DFT results

When the (101) facet of CaGa4 (space group I4/mmm) (Ca termination above Ga) is calculated with r²SCAN, the E_vac − EF is 2.61 eV.

We ran r²SCAN on the (103) facet of YTiGe (space group I4/mmm) (Ti termination above Ge) and found that its E_vac − EF is 3.68 eV.

We ran r²SCAN on the (001) surface of Fe7Al12 (space group P-1) (ending in Al over Al and Fe) and found that its E_vac − EF is 4.52 eV.

When the (10-11) facet of CaMg2Ni9 (space group R-3m) (a half-occupied layer of Ca termination above Ni) is calculated with r²SCAN, the E_vac − EF is 3.35 eV.

When the (0001) surface of LaIr3Si7 (space group R-3c) (ending in half a plane of La over 3 Si) is calculated with r²SCAN, the E_vac − EF is 4.12 eV.

When the (100) facet of CoCu3Al4 (space group P4/mmm) (3 Al (out of 4 Al) termination above CoCu3) is calculated with r²SCAN, the E_vac − EF is 4.22 eV.

We ran r²SCAN on the (111) facet of Heusler Ni2MnSn (Mn termination above Ni) and found that its E_vac − EF is 3.67 eV.

We ran r²SCAN on the (001) facet of ScNiCuSi2 (space group I-4m2) (a half-occupied layer of Sc termination above Si) and found that its E_vac − EF is 3.60 eV.

When the (110) surface of EuGe2 (space group Cmmm) (ending in Ge over Eu) is calculated with r²SCAN, the E_vac − EF is 4.41 eV.

When the (20-1) surface of Ba2In3Sn (space group Cm) (ending in Ba over In and In) is calculated with r²SCAN, the E_vac − EF is 2.39 eV.

We ran r²SCAN on the (110) facet of UIn3 (space group Pm-3m) (UIn termination above 2 In) and found that its E_vac − EF is 3.24 eV.

When the (111) facet of LaTi2Al20 (space group Fd-3m) (La termination above 3 Al) is calculated with r²SCAN, the E_vac − EF is 3.55 eV.

We ran r²SCAN on the (100) facet of La5Ru2 (space group C2/c) (La termination above Ru) and found that its E_vac − EF is 2.56 eV.

We ran r²SCAN on the (101) facet of ZrPd2Pt5 (space group I4/mmm) (Pt termination above Pt and Pt) and found that its E_vac − EF is 5.24 eV.

We ran r²SCAN on the (0001) facet of GdCuGe (space group P6_3/mmc) (CuGe termination above Gd) and found that its E_vac − EF is 4.95 eV.

When the (100) facet of cubic Laves phase SrPd2 (a half-occupied layer of Sr termination above 2 Pd) is calculated with r²SCAN, the E_vac − EF is 3.05 eV.